When a substitutional Zr impurity at the Y site (Zr_{Y}) in tetragonal YC2 (1 of 8 replaced) is calculated with GGA-PBEsol, the D(E) averaged from about 0.4 eV below to about 0.4 eV above E_F is 0.268 states/eV per atom. We ran PET-MAD-S 1.6 (machine-learned potential) on a (11-20)-oriented surface of WSiC2 (R3m) (7.8 Å thick) and found that its surface energy per unit area is 2.40 J/m². When FeMnLi2As2O8 (Pmc2_1) is calculated with r2SCAN meta-GGA (remark: not the ground state), the formation energy per atom is -1.75 eV atom⁻¹. We ran GGA-PBE on Hg substituting for Al in CsAlO2 (I41/amd) (under -1% of biaxial strain in the (001) plane, 1 in 8) (remark: doubtful: it includes the strain energy of another functional's geometry) and found that its substitution energy E_sub is 9.32 eV.